| crystal | symmetry | system | theory | cell volume per atom [Å³ per atom] |
|---|---|---|---|---|
| Sc4AlGaN2 | P-6m2, No. 187 | - | optB86b-vdW | 16 |
| Cu2SnTe3 | Imm2, No. 44 | (010) biaxial strain, ε = +3% | DFT-LDA | 29 |
| ScCoH6 | R-3m, No. 166 | - | r2SCAN meta-GGA | 6 |
| ScZrN2 | P4/mmm, No. 123 | -1% uniaxial deformation along [110] | DFT (PBEsol) | 11 |